DFT results

Task: estimate the DFT (r2SCAN) result for the (010) surface plane of Ga1 Mg2 N4 Sb1 (No. 7).
Answer: surface formation energy 1.42 J/m2

Q: What does DFT (r2SCAN) give for the (010) surface plane of Al2 O5 Sr2 (No. 46)?
A: The surface formation energy is 1.41 J/m2.

Task: estimate the DFT (r2SCAN) result for the (100) surface plane of Hf1 Rh2 Sn1 (No. 139).
Answer: surface formation energy 1.76 J/m2

Task: estimate the DFT (r2SCAN) result for the (103) surface plane of Ge1 Ir3 (No. 140).
Answer: surface formation energy 2.37 J/m2

Task: estimate the DFT (r2SCAN) result for the (120) surface plane of Si1 Zr3 (No. 86).
Answer: surface formation energy 1.86 J/m2

Q: What does r²SCAN+U give for the (115) surface of Cu2MoO4 (Fddd) (remark: perhaps lowered by a distortion)?
A: The surface formation energy is 0.25 J/m2.

Task: estimate the DFT (r2SCAN) result for the (100) surface of MgCd2O3 (Cmc21).
Answer: surface formation energy 1.03 J/m2

Q: What does DFT (r2SCAN) give for the (110) surface of NaLiBi2 (P4/mmm)?
A: The surface formation energy is 0.42 J/m2.